Simulation summary

| Formula | Symmetry | Case | Method | Remark | Result |
|---|---|---|---|---|---|
| gallium(III) nitride | - | complex of a cadmium dopant on a gallium site and a calcium dopant on a gallium site (Cd(Ga)–Ca(Ga)), μ_tot(q = 0) = 0 μB, μ_tot(q = -1) = 1 μB | r2SCAN | the spin is unsure; may be a broken-symmetry spin state; depends on the cell's size | mass-weighted displacement ΔQ between the charge states (0/-1) 0.41 amu^½ Å; largest displacement of an atom between the charge states (0/-1) 0.03 Å |
| monoclinic hafnia | P2₁/c | complex of a hydrogen interstitial and a titanium dopant on a hafnium site (Hᵢ–Ti(Hf)), μ_tot(q = -2) = 1 μB, μ_tot(q = -3) = 2 μB | HISS | the pair isn't bound at some charges | mass-weighted displacement ΔQ between the charge states (-2/-3) 1.64 amu^½ Å; largest displacement of an atom between the charge states (-2/-3) 0.15 Å |
| sinoite (disilicon dinitride oxide) | - | oxygen on the nitrogen site (O(N)), N↑ − N↓ equivalent to 0 μB at q = -1 and 1 μB at q = -2, higher-lying local minimum at q = -2 | HISS | one charge is never the lowest (negative U) | mass-weighted displacement ΔQ between the charge states (-1/-2) 3.65 amu^½ Å; largest displacement of an atom between the charge states (-1/-2) 0.41 Å |
| silicon | - | complex of a chromium interstitial and a substitutional gold atom (Crᵢ–Au(Si)), μ_tot(q = +1) = 2 μB, μ_tot(q = 0) = 3 μB | DD-r2SCAN | may be a broken-symmetry spin state | mass-weighted displacement ΔQ between the charge states (+1/0) 0.89 amu^½ Å; largest displacement of an atom between the charge states (+1/0) 0.04 Å |
| cassiterite (stannic oxide) | - | carbon dopant on an oxygen site (C(O)), μ_tot(q = +3) = 1 μB, μ_tot(q = +2) = 0 μB | HSE06 | it has rearranged away from the named sites; the same atoms are lower as another defect | mass-weighted displacement ΔQ between the charge states (+3/+2) 10.37 amu^½ Å; largest displacement of an atom between the charge states (+3/+2) 0.74 Å |
| monoclinic ZrO2 | P21/c | As on O's site, on the O site with 3 Zr neighbours at a mean 2.09 Å, net spin 1 μB at charge +6 and 0 μB at charge +5, in a metastable form at charge +5 | r2SCAN | it has rearranged away from the named sites; one charge is never the lowest (negative U); an unsure charge correction | mass-weighted displacement ΔQ between the charge states (+6/+5) 3.63 amu^½ Å; largest displacement of an atom between the charge states (+6/+5) 0.40 Å |
| interstitial H near the interface of Al2O3 on In-terminated InP(001) | - | 1.5 Å into the InP from interface 2, the lower cation-terminated (001) face of InP against Al2O3, bonded to 1 P at charge +1, bonded to 2 In at charge -1 | HSE06 | one site in one model; one charge is only metastable; this method missed its lab check; includes rebonding | mass-weighted displacement ΔQ between the charge states (+1/-1) 15.9 amu^½ Å |
| 4H-SiC | P63mc | N on C's site next to O on C's site, on the hexagonal site of C and the hexagonal site of C, net spin 0 μB at charge +3 and 1 μB at charge +2 | DD-r2SCAN | the pair isn't bound at some charges | mass-weighted displacement ΔQ between the charge states (+3/+2) 3.10 amu^½ Å; largest displacement of an atom between the charge states (+3/+2) 0.61 Å |
| O interstitial near SiO₂ on both polar faces of Al₀.₂₅Ga₀.₇₅N | - | 2.4 Å into the Al0.25Ga0.75N from interface 2, the N face, (000-1), of Al0.25Ga0.75N against SiO2, bonded to 2 Al + 2 Ga at charge +2, bonded to 2 Al + 1 Ga at charge -2 | HSE06 | one site in one model; includes a wider rearrangement of the stack; the defect moves or rebonds away from this site; this method missed its lab check; includes rebonding | mass-weighted displacement ΔQ between the charge states (+2/0) 16.7 amu^½ Å |
| zinc-blende ZnS | F-43m | Au on Zn's site, net spin 1 μB at charge 0 and 0 μB at charge -1 | HSE06 | - | mass-weighted displacement ΔQ between the charge states (0/-1) 4.79 amu^½ Å; largest displacement of an atom between the charge states (0/-1) 0.27 Å |
| an O vacancy near the interface of HfO2/SiO2 on Si0.75Ge0.25(001) strained to Si | - | 2.5 Å into the amorphous SiO2 from interface 1, the upper (001) face of Si0.75Ge0.25 against SiO2, at a site bonded to 2 Si | HSE06 | one site in one model; one charge is only metastable; this method missed its lab check; includes rebonding | mass-weighted displacement ΔQ between the charge states (+1/0) 15.4 amu^½ Å |
| near-interface O vacancy in HfSiO₄/Si(001) | - | Si-coordinated site (CN = 2) in a-HfSiO₄, d = 0.8 Å from interface 1, upper Si(001) face in contact with HfSiO₄ | HSE06 | one site in one model; one charge is only metastable; a nearby site is lower; a lower state of another sort isn't counted; a lower structure may be missing; this method missed its lab check; includes rebonding | mass-weighted displacement ΔQ between the charge states (+2/0) 12.9 amu^½ Å |
| O-site N near the a-HfO₂/a-InGa₃Zn₂O₈ interface | - | 1.9 Å deep in the a-HfO₂ layer measured from interface 1, bonded to 3 Hf and 1 Zn | HSE06 | one site in one model; one charge is only metastable; includes a wider rearrangement of the stack; not converged with the cell's size; this method missed its lab check; includes rebonding | mass-weighted displacement ΔQ between the charge states (+3/+2) 47.7 amu^½ Å |
| gallium(III) phosphide | - | copper dopant on a gallium site (Cu(Ga)), μ_tot(q = -1) = 1 μB, μ_tot(q = -2) = 0 μB | r2SCAN | - | mass-weighted displacement ΔQ between the charge states (-1/-2) 1.44 amu^½ Å; largest displacement of an atom between the charge states (-1/-2) 0.06 Å |
| 2H-tungsten diselenide | - | rhenium dopant on a tungsten site (Re(W)), μ_tot(q = 0) = 1 μB, μ_tot(q = -1) = 0 μB | r2SCAN | one charge would lose its carrier to a band | mass-weighted displacement ΔQ between the charge states (0/-1) 2.50 amu^½ Å; largest displacement of an atom between the charge states (0/-1) 0.12 Å |
| h-boron nitride | - | vacant boron site (Vac(B)), μ_tot(q = -1) = 2 μB, μ_tot(q = -2) = 1 μB | r2SCAN | - | mass-weighted displacement ΔQ between the charge states (-1/-2) 5.54 amu^½ Å; largest displacement of an atom between the charge states (-1/-2) 1.01 Å |